1. LaNi3CuZn in #10: r²SCAN elastic constant (C46) -17.3 GPa
2. Y2ZrPd9 in P4/mmm: r²SCAN elastic constant (C11) 224 GPa, elastic constant (C12) 116 GPa, elastic constant (C13) 114 GPa, elastic constant (C33) 224 GPa, elastic constant (C44) 81.0 GPa, elastic constant (C66) 83.5 GPa
3. DyMn4Al8 in #139: r²SCAN elastic constant (C11) 240 GPa, elastic constant (C12) 29.1 GPa, elastic constant (C13) 33.3 GPa, elastic constant (C33) 201 GPa, elastic constant (C44) 76.6 GPa, elastic constant (C66) 72.9 GPa
4. Ni5AuGa4 in P4/mmm: r²SCAN elastic constant (C11) 199 GPa, elastic constant (C12) 167 GPa, elastic constant (C13) 168 GPa, elastic constant (C33) 198 GPa, elastic constant (C44) 97.0 GPa, elastic constant (C66) 92.3 GPa
5. VFe14Ga in #65: r²SCAN elastic constant (C44) 48.9 GPa, elastic constant (C55) 114 GPa, elastic constant (C66) 109 GPa
6. Sr2Au4Ga3Al in #115: r²SCAN elastic constant (C11) 125 GPa, elastic constant (C12) 36.5 GPa, elastic constant (C13) 70.0 GPa, elastic constant (C33) 112 GPa, elastic constant (C44) 32.5 GPa, elastic constant (C66) 18.5 GPa
7. LiMnP3O9 in #19: r2SCAN+U elastic constant (C11) 132 GPa, elastic constant (C12) 59.8 GPa, elastic constant (C13) 50.0 GPa, elastic constant (C22) 140 GPa, elastic constant (C23) 37.5 GPa, elastic constant (C33) 141 GPa
8. YIn5 in #65: r²SCAN (remark: elastically unstable) elastic constant (C44) -0.6 GPa, elastic constant (C55) 22.2 GPa, elastic constant (C66) 4.0 GPa
9. Ba2Pt6GaP in R-3m: r²SCAN elastic constant (C11) 173 GPa, elastic constant (C12) 94.8 GPa, elastic constant (C13) 101 GPa, elastic constant (C33) 150 GPa, elastic constant (C44) 27.2 GPa, elastic constant (C14) -8.9 GPa
10. Sc2Ni3Ge in #194: r²SCAN elastic constant (C11) 274 GPa, elastic constant (C12) 75.7 GPa, elastic constant (C13) 90.2 GPa, elastic constant (C33) 282 GPa, elastic constant (C44) 55.3 GPa
11. Pb2Se5 in #1: r2SCAN+rVV10 elastic constant (C11) 58.5 GPa, elastic constant (C12) 17.6 GPa, elastic constant (C13) 7.3 GPa, elastic constant (C22) 61.1 GPa, elastic constant (C23) 20.1 GPa, elastic constant (C33) 65.5 GPa
12. Lu5Ru2O12 in #12: r²SCAN elastic constant (C11) 338 GPa, elastic constant (C12) 103 GPa, elastic constant (C13) 130 GPa, elastic constant (C22) 344 GPa, elastic constant (C23) 94.7 GPa, elastic constant (C33) 311 GPa